Simulation summary

Calculations on the GaSb (100)/P (010) heterointerface with r2SCAN+rVV10 with HSE06 band edges yield a barrier height for holes going from the film to the substrate of 0.27 eV and a barrier height for electrons going from the substrate to the film of 0.50 eV.